Computed values

Calculations on Na2LiTiF6 (space group P21/c) with r²SCAN+U shifted to the HSE06 gap yield an optical absorption edge at 1 μm⁻¹ (direct transitions only) of 8.02 eV, a computed energy difference ΔE (absorption onset minus band gap) of 4.68 eV, an optical absorption edge at 10 μm⁻¹ (direct transitions only) of 8.10 eV, a direct absorption coefficient at 589 nm of 0.00 per μm and a theoretical maximum power conversion efficiency of a 0.5 μm thick solar cell from direct absorption of 0.2 %.
Calculations on Zn3Cr4(PO4)6 (space group P-1) with r²SCAN+U yield a bulk modulus K of 145 GPa.
Calculations on Hf₂TiInB (space group P4/mmm) with DFT-r2SCAN yield an absorption cross section per particle volume (C_abs/V) for a small sphere immersed in water, 400 to 700 nm of 8.4 μm²/μm³ and an absorption cross section per particle volume (C_abs/V) for a small sphere immersed in water, 700 to 1350 nm of 3.6 μm²/μm³.
Calculations on TiCo₂Pt (space group P4/mmm) with DFT-r2SCAN yield a ρ × λ (worst axis) of 14.9 ×10⁻¹⁶ Ω m² and a transport spin polarization of -43 %.